Computed values

- 2H-tungsten(IV) telluride, P = 2 GPa: LAK harmonic mean of the directional hole effective masses 0.433 mₑ, median of the optical transition energies 3.778 eV
- Cs2PtAs2 (Cmcm): TASK (remark: doubtful) harmonic mean of the directional hole effective masses 1.162 mₑ
- C2H8MgN2O4Te2 (P2_1/c), P = 8 GPa: r²SCAN+D3(BJ) (remark: doubtful) harmonic mean of the directional hole effective masses 0.915 mₑ
- calcium zinc sulfide (Ca4ZnS5) (R-3m): r2SCAN harmonic mean of the directional hole effective masses 0.617 mₑ
- lithium lanthanum iron oxide (LiLa2FeO6) (R-3), under biaxial strain of -3% in the (11-20) plane, other dimensions fixed: r2SCAN (remark: not the ground state; doubtful) harmonic mean of the directional hole effective masses 1.202 mₑ
- C3H12AlN (R3m), (11-20) plane strained biaxially by +2.4%: r²SCAN+D3(BJ) (remark: doubtful) harmonic mean of the directional hole effective masses 3.364 mₑ
- barium calcium zinc phosphide (BaCaZnP2) (Cmc2_1): PBEsol+D3 harmonic mean of the directional hole effective masses 0.590 mₑ
- ZrP2O6H2 (P-3m1), (0001) plane strained biaxially by +0.8%: r²SCAN+D3(BJ) harmonic mean of the directional hole effective masses 1.861 mₑ, elastic strain energy 0.995 meV/atom, average of the two in-plane principal stresses (tension taken as positive) 1.665 GPa
- beryllium manganese telluride (BeMn3Te4) (P-4m2), +2.25% strain along the [110] axis, no transverse cell relaxation: r2SCAN harmonic mean of the directional hole effective masses 0.775 mₑ, largest local spin magnetic moment μ_spin 4.380 Bohr magnetons, elastic strain energy 2.584 meV/atom, stress along the uniaxial loading direction (positive for tension) 1.245 GPa
- InAl6Sb7 (R3): LDA harmonic mean of the directional hole effective masses 0.161 mₑ
- Sr4ZnCdSn4O2S12 (P-4): r2SCAN (remark: doubtful) harmonic mean of the directional hole effective masses 1.681 mₑ
- C26H26Br2N2O3 (P-1): OFR2 (remark: doubtful) harmonic mean of the directional hole effective masses 2.187 mₑ
- S (C2/c), +1.5% shear strain between [010] and [001]: HSE06+D3 (remark: doubtful) harmonic mean of the directional hole effective masses 0.621 mₑ
- Al4GaBP6 (Cm): MS0 harmonic mean of the directional hole effective masses 0.413 mₑ
- NaS (disodium disulfide) (Cmce), [100]–[010] shear strain: +0.75%: GLLB-SC harmonic mean of the directional hole effective masses 1.778 mₑ
- C6H5IN2 (P-1): LDA (remark: doubtful) harmonic mean of the directional hole effective masses 3.110 mₑ
- wurtz-stannite GaCd2AgS4, under biaxial strain of -4.5% in the (001) plane, other dimensions fixed: GLLB-SC harmonic mean of the directional hole effective masses 0.543 mₑ
- Ti-Ru-Ni-Bi compound Ti2RuNiBi2 (I-42d), under biaxial strain of +1.6% in the (001) plane, other dimensions fixed: PBEsol harmonic mean of the directional hole effective masses 0.695 mₑ, elastic strain energy 8.774 meV/atom, average of the two in-plane principal stresses (tension taken as positive) 4.455 GPa
- Al6N5Sb (R3): WC (remark: doubtful) harmonic mean of the directional hole effective masses 0.684 mₑ
- XeC2O4F2 (C2/m), P = 1.5 GPa: rVV10 (remark: doubtful) harmonic mean of the directional hole effective masses 3.465 mₑ
- SrZrN2 (I-42d), at 6 GPa: LAK harmonic mean of the directional hole effective masses 1.047 mₑ
- Mg-Zr-Co-In compound MgZrCoIn (F-43m): PBEsol harmonic mean of the directional hole effective masses 1.101 mₑ, shear modulus (VRH average) 50.34 GPa, VRH Young's modulus 131.8 GPa, c11 156.2 GPa, c12 94.80 GPa
- BaMoO4 (barium molybdate(VI)) (I4_1/amd): r²SCAN+rVV10 (remark: doubtful) harmonic mean of the directional hole effective masses 2.616 mₑ
- BiCsSSe (R3m), (0001) plane strained biaxially by +1.6%: r²SCAN+SOC harmonic mean of the directional hole effective masses 0.901 mₑ, elastic strain energy 3.109 meV/atom, average of the two in-plane principal stresses (tension taken as positive) 0.937 GPa
- barium strontium mercury oxide (Ba2SrHgO4) (P2/m): LDA+U (remark: doubtful) harmonic mean of the directional hole effective masses 0.857 mₑ
- weberite-type NbLa3O7 (Pnma), under biaxial strain of +2.4% in the (100) plane, other dimensions fixed: optPBE-vdW harmonic mean of the directional hole effective masses 3.388 mₑ
- barium strontium indium oxide (BaSrIn4O8) (P1): r2SCAN (remark: doubtful) harmonic mean of the directional hole effective masses 2.170 mₑ
- MgMoN2 (P63/mmc): r2SCAN harmonic mean of the directional hole effective masses 0.418 mₑ
- AlIn4P3Sb2 (I-4m2): PBEsol (remark: doubtful: the gap is so narrow that the bands may be inverted) harmonic mean of the directional hole effective masses 0.064 mₑ
- strontium platinum hydride (SrPtH4) (Immm), [001]–[100] shear strain: +1.12%: revTPSS harmonic mean of the directional hole effective masses 0.480 mₑ, elastic strain energy 0.062 meV/atom, shear stress component 0.158 GPa
- Cd3S2Se (R3m): rev-vdW-DF2 harmonic mean of the directional hole effective masses 0.238 mₑ
- Sr2NCl (Fd-3m): HSE06 (remark: doubtful) harmonic mean of the directional hole effective masses 2.042 mₑ